DFT results

According to CCSD(T)//ωB97X-D3(BJ), ion-pair production in the gas phase (e + COCl2 → ClCO⁺ + Cl⁻ + e) (remark: not checked against measurements) has a thermochemical threshold at 0 K of 8.02 eV.

At the rev-vdW-DF2 level, the reaction RhCp(CO)2* → RhCp(CO)* + CO* on Rh(111) precovered with 1.3 (Cp) per nm² (1.57 nm² cell) (remark: this method missed its lab check on clean surfaces' barriers; the clean surface's value is doubtful) shows an ETS(covered) − ETS(clean), both relative to the gas phase of 0.01 eV.

At the ωB97X-D3(BJ) level, gaseous Zn(NHMe)2 (name: bis(methylamido)zinc) shows a Hirshfeld charge q(Zn) of 0.53 e and a Hirshfeld charge on each methylamido ligand of -0.26 e.

According to r2SCAN + defect scattering theory, Rh on Ti's site in TiSi2 in Fddd (with a the shortest axis and c the longest) (remark: not checked against measurements) has a direction-averaged residual resistivity per atomic percent in the dilute limit of 33.1 μΩ cm per at.%, a specific residual resistivity along the a axis (dilute limit) of 29.3 μΩ cm per at.%, a dilute-limit defect resistivity per at.% for current along b of 34.7 μΩ cm per at.% and a Δρ0,c per at.% in the dilute limit of 35.4 μΩ cm per at.%.

At the r2SCAN+rVV10 level, the etch step (*N)SiF3 + H(g) → *N• + SiHF3(g) (H• breaking the last Si-N back bond, from the Si side; once the site has reacted with 2 HF) on amorphous Si3N4 surface with 4.3 F/nm² and 4.3 NH/nm² (at a site with one Si that starts bonded to F at 1.57, F at 1.58, F at 1.58 and N at 1.67 Å, whose 1.67 Å bond breaks, 1.16 nm² cell) (remark: this method missed its lab check on barriers; its edge-sharing tetrahedra may be unusually reactive; no saddle was found; one patch of a glass that a learned potential made; one site of one small amorphous model; semilocal DFT tends to lower or remove radicals' barriers; the surface is metastable, as it has a lower form) shows an activation energy from the adsorbed state of 1.12 eV and an overall energy barrier (largest increase from any state to a subsequent one, including desorption) of 1.12 eV.

At the ωB97M-V//PBE0-D3(BJ) level, the gas-phase reaction ReCp(CO)2(OH2) → ReCp(CO)(OH2) + CO (remark: not checked against measurements) shows a ΔH_diss(298 K) of the bond of 248.9 kJ mol⁻¹, a reaction Gibbs free energy at 298 K and 1 bar of 199 kJ mol⁻¹, a reaction Gibbs free energy at 500 K and 1 bar of 165 kJ mol⁻¹ and a reaction Gibbs free energy at 700 K and 1 bar of 131 kJ mol⁻¹.

According to TASK on r2SCAN geometries, C2/m β-Ga2O3 with 1.11% Cl substitution on the O sublattice (6.3×10²⁰ dopants/cm³) (periodic array of neutral dopants, site beside 3 Ga (1 of them tetrahedral), at the undoped r2SCAN lattice, no spin-orbit coupling) (remark: not checked against measurements) has a calculated undoped band-gap energy Eg0 of 4.060 eV.

According to transition-state theory on r2SCAN-D4//PBE0-D3(BJ), the gas-phase reaction ZnCl(StBu) → ZnCl(SH) + Me2C=CH2 (remark: not checked against measurements) has a log10 k_uni (s⁻¹) in the high-pressure limit at 200 °C of -6.4, a log10 k_uni (s⁻¹) in the high-pressure limit at 300 °C of -2.7 and a log10 k_uni (s⁻¹) in the high-pressure limit at 400 °C of -0.1.

According to DD-PBE0 + transition-state theory with r2SCAN prefactors, oxygen vacancy (V_O) in amorphous indium gallium zinc oxide with In:Ga:Zn = 3:2:1 (averaged over samples) (remark: a learned potential made the glass; not checked against measurements) has an Ea of defect diffusion in charge state +2, 100–400 °C of 1.39 eV.

According to r²SCAN, Ge on W's site in amorphous WN (mean over sites) (remark: not checked against measurements; a learned potential made the glass) has an E_f of the substitutional defect relative to bulk Ge and bulk W of 1.77 eV.

According to optB88-vdW//rev-vdW-DF2, adsorbed HCHO on Si-terminated CoSi2(111) (remark: the same calculation in rev-vdW-DF2 missed its lab check) has an energy of adsorption (negative = exothermic) of -1.23 eV and an E_f [CH4(g)/H2O(g)/H2(g) reference] of 1.03 eV.

According to ωB97X-D3(BJ), gaseous SnCl2(NMe2)2⁻ (doublet, anion of: dichlorobis(dimethylamido)tin) has an E_ZPE of 4.495 eV.

At the r2SCAN (VASP) level, Se on Si's site at the I3 (T2) stacking fault on (0001) in Si in P63/mmc, hexagonal (defect charge of 0) shows a ΔV_rel at a site remote from the fault plane of 5.7 Å^3.

At the harmonic transition-state theory on RPBE//rev-vdW-DF2 level, CH3CCHCCH2(a) → CH3CCHCCH(a) + H(a) on the Si-terminated (111) face of NiSi2 shows a log10 of the rate constant of the forward reaction in s⁻¹ at 200 °C of 0.1, a log10 of the rate constant of the forward reaction in s⁻¹ at 300 °C of 2.4, a log10 of the rate constant of the forward reaction in s⁻¹ at 400 °C of 4.1 and a log10 of the reverse rate coefficient in s⁻¹ per surface site at 300 °C, for unit coverages of the reacting species of 7.1.

According to ωB97M-V//ωB97X-D3(BJ), the dissociation of gaseous MoFCl4⁺ into MoCl4 and F⁺ (remark: not checked against measurements) has an energy change on dissociation at 0 K of 11.09 eV.

According to r²SCAN, an O atom (bonded to 2 In and 2 Zn at 1.99 to 2.25 Å) in amorphous InGaZnO4 of low density (5.24 g/cm³) (defect-free, quenched sample 5) (remark: such values missed their lab check; a learned potential made the glass) has a NQCC C_Q for ¹⁷O of -1.93 MHz and an EFG asymmetry parameter η of 0.76.

At the r2SCAN+rVV10 level, a t-ZrO2 (001) slab in vacuum (P42/nmc, 6 cation layers) (indexed with a = 3.6 Å, b = 3.6 Å, c = 5.2 Å, 2 × (O → NH) per 26 Å² on each surface) (remark: not checked against measurements) shows an average surface M–N_4c bond length of 2.19 Å, an average Bader charge of surface N_4c of -1.64 e, an average bond length of surface NH2 bridging 2 metal atoms of 2.35 Å, an average Bader charge on surface NH2 groups coordinated to 2 metal atoms of -0.68 e, an average surface M–O_2c bond length of 2.03 Å and an average Bader charge of surface O_2c of -1.30 e.

At the rev-vdW-DF2 level, MoS2 (4 ML, layer sequence AbA BcB CbC BcB) (stacking sequence read from the bottom up, capital letters denote anions) (remark: not checked against measurements) shows a calculated electronic band gap of 0.98 eV.

At the DD-RSH-CAM level, W on Ti's site in tetragonal PbTiO3 in P4mm shows a zero-phonon line for hole capture in charge state +1 of 2.45 eV, a Franck–Condon shift for hole capture at charge +1 of 0.97 eV, a mean energy of the phonons coupled to hole capture by a centre of charge +1 of 88 meV, a lower bound on the Huang–Rhys factor S for hole capture in charge state +1 of 11.1, a classical nonradiative hole-trapping barrier (defect charge +1 before capture) of 0.56 eV and a PL peak position for radiative hole capture by the +1 charge state of 1.48 eV.

At the HSE06 on r2SCAN geometries level, an O atom (bonded to 1 In, 1 Ga and 1 Zn at 1.87 to 2.18 Å) in amorphous In-Ga-Zn oxide (In:Ga:Zn = 5:1:3) (defect-free, quenched sample 2) (remark: such values missed their lab check; a learned potential made the glass) shows a NQCC C_Q for ¹⁷O of 3.81 MHz.

According to harmonic transition-state theory on RPBE//rev-vdW-DF2, the reaction Hf(N(CH3)2)2N* → Hf(N(CH3)2)2* + N* on Hf/N-terminated HfN(100) (remark: the program warned about an electronic state) has a log10 of the rate constant of the forward reaction in s⁻¹ at 200 °C of -19.7, a log10 of the rate constant of the forward reaction in s⁻¹ at 300 °C of -13.9, a log10 of the rate constant of the forward reaction in s⁻¹ at 400 °C of -9.8 and a log10 of the reverse rate coefficient in s⁻¹ per surface site at 300 °C, for unit coverages of the reacting species of 7.2.

At the B3LYP-D4/C-PCM level, the aqueous cleavage of the Si-O bond of Si(OH)2F-OSi(OH)3 (a cluster model of SiO2) by water (helped by ethylenediamine) (3 further explicit waters, etchant at 1 mol/L, associative path) (remark: this method missed its lab check) shows a ΔG at 25 °C from the lower to the upper of the two points defining the ωB97M-V barrier of 62.0 kJ mol⁻¹.

According to optB88-vdW//r2SCAN+rVV10, the reaction IMe → C5H7N2* + H* (by C-H scission; IMe = 1,3-dimethylimidazol-2-ylidene) on bare (110) face of molybdenum (surface cell area 1.12 nm²) (remark: not checked against measurements) has an annealed-surface reaction energy, separated reactants to adsorbed products of -3.46 eV.

According to binary-encounter-Bethe (BEB) theory on Hartree-Fock orbitals with an ωB97M-V threshold, gaseous V(NMe2)3 (name: tris(dimethylamido)vanadium) (remark: not checked against measurements; Hartree-Fock's electronic state may differ from DFT's) has an electron-impact TICS at 50 eV of 25.0 Å², an electron-impact TICS at 70 eV of 26.8 Å², an electron-impact TICS at 100 eV of 26.3 Å², an electron-impact TICS at 200 eV of 21.2 Å², an electron-impact TICS at 500 eV of 12.6 Å² and an electron-impact TICS at 1000 eV of 7.67 Å².

According to B2GP-PLYP-D3(BJ)//ωB97X-D3(BJ), the gas-phase dissociative ionization e⁻ + SiHEt2 → SiEt2⁺ + H + 2 e⁻ (remark: not checked against measurements) has a thermochemical threshold at 0 K of 10.26 eV.

According to HSE, K at an interstitial site in 3C-SiC (remark: a lower state may be missing; this method missed its lab check on levels) has a zero-phonon line for hole capture in charge state 0 of 2.04 eV, a Franck–Condon shift for hole capture at charge 0 of 0.21 eV, a mean energy of the phonons coupled to hole capture by a centre of charge 0 of 87 meV, a lower bound on the Huang–Rhys factor S for hole capture in charge state 0 of 2.4, a classical nonradiative hole-trapping barrier (defect charge 0 before capture) of 4.01 eV and a PL peak position for radiative hole capture by the 0 charge state of 1.83 eV.

At the ωB97M-V//ωB97X-D3(BJ) level, the gas-phase dissociative ionization e⁻ + SiH(NMe2)3 → SiH(NMe2)2 + NMe2⁺ + 2 e⁻ (remark: not checked against measurements; a ground state's spin is unsure; the ion is taken intact, though it has a lower isomer) shows a thermochemical threshold at 0 K of 13.02 eV.

According to B2GP-PLYP-D3(BJ)//ωB97X-D3(BJ), gaseous AcOEt (name: ethyl acetate) has an IE_v of 10.39 eV and an AIE of 9.97 eV.

According to LAK on r2SCAN geometries, an O atom (bonded to 1 Ga and 3 Zn; 3.27 Å from the defect) at an O vacancy (charge +2; the missing O was bonded to 4 Zn; nearest metals Zn at 2.2 Å, Zn at 2.3 Å, Zn at 2.5 Å, Zn at 2.6 Å and Zn at 2.7 Å) in amorphous InGaZnO_x (In/Ga/Zn molar ratio 1/3/6) (remark: such values missed their lab check; a learned potential made the glass) has a NQCC C_Q for ¹⁷O of 2.22 MHz.

According to B2GP-PLYP-D3(BJ)//ωB97X-D3(BJ), the gas-phase electron-impact dissociative ionization e + MoO3 → MoO2⁺ + O + 2e (remark: not checked against measurements; spin-contaminated) has a thermochemical threshold at 0 K of 14.73 eV.

At the RPBE level, SrTiO3 in Pm-3m, cubic (cubic perovskite-type, shear loading on the (001)[110] system, other σij = 0) (remark: not checked against measurements; in r2SCAN the structure is unstable, or nearly so, even before it's strained; earlier instabilities weren't tested) shows an engineering shear strain γ at the ideal shear strength of 31.5 %.

At the r2SCAN ΔSCF on r2SCAN+rVV10 geometries level, a Si atom (in I3Si; bonded to 3 I, and to O of the surface) of reacted SiI4 (split into I3Si (on Al and O) and I (on Al)) on bare α-Al2O3(0001) (coverage 0.73 per nm²) (remark: not checked against measurements; other products may be lower) shows a shift in Si 2p3/2 core ionisation energy relative to silicon attached to 4 I in SiI4 gas of -0.95 eV, an initial-state contribution to the silicon 2p3/2 chemical shift from silicon with 4 bonded iodine neighbours in SiI4 vapour of -0.39 eV and a screening contribution to the Si 2p3/2 binding energy shift with respect to Si bound to 4 I atoms in gaseous SiI4 of -0.56 eV.